| compound | space group | system | theory | remark | formation energy [eV] |
|---|---|---|---|---|---|
| Ga<sub>2</sub>Pt<sub>3</sub>Sr | P6/mmm | neutral Sr-on-Ga antisite defect, relative to the pure elements, supercell of 36 atoms | DFT-PBEsol | - | 2.80 |
| ordered In<sub>0.5</sub>Ga<sub>0.375</sub>Al<sub>0.125</sub>Se | P-42m | neutral Al-on-In antisite defect, relative to the pure elements, supercell of 32 atoms | DFT-HSE06 | doubtful: it includes the strain energy of another functional's geometry | 0.53 |
| GaMgRh | P31m | neutral Rh monovacancy (next to 6 Ga and 3 Mg), relative to the pure elements, supercell of 27 atoms | OFR2 | doubtful: it includes the strain energy of another functional's geometry | 1.49 |
| VRuCoPt | Pmmm | neutral Pt-on-V antisite, 32-atom cell, from the pure elements | BEEF-vdW | doubtful: it includes the strain energy of another functional's geometry | 2.06 |
| InSe<sub>4</sub>Y<sub>5</sub> | I4/m | neutral Y self-interstitial, relative to the pure elements, supercell of 30 atoms | SevenNet-0 (machine-learned potential) | - | 2.84 |
| Ga3Al2P2Sb3 | R3m | neutral Sb-on-Ga antisite (next to 1 P and 3 Sb), 30-atom cell, from the pure elements | DFT-r2SCAN | - | 2.45 |
| Na<sub>2</sub>PS<sub>4</sub>Tl | I-42m | neutral Na monovacancy, relative to the pure elements, supercell of 32 atoms | DFT (LDA) | doubtful: it includes the strain energy of another functional's geometry | 3.09 |
| Mg<sub>15</sub>Mn | P-6m2 | neutral Mg monovacancy (site 3 of 5), 48-atom simulation cell, Mg-rich chemical potentials | rMS-RPBEl | doubtful: it includes the strain energy of another functional's geometry | 0.81 |